Computed values

Crystal & Symmetry & Functional & Volume per atom [Å³ per atom] \\
\hline
TaRh & P4/nmm & BLYP & 17 \\